Pb<sub>9</sub>CuPd<sub>8</sub>CoZr<sub>9</sub>(101) slab [I-4m2] by r2SCAN -> surface energy 1.55 J/m²
In<sub>2</sub>SrGeO<sub>6</sub> [I4<sub>1</sub>/acd] by r2SCAN -> volume 13.5 Å³ per atom